DFT results

crystal  space group  functional  enthalpy of formation [eV per atom]
Sc7Si3  P4/mmm, tetragonal  r2SCAN  -0.45
Zn2Ni2O5  P-1, triclinic  r2SCAN+U  -1.26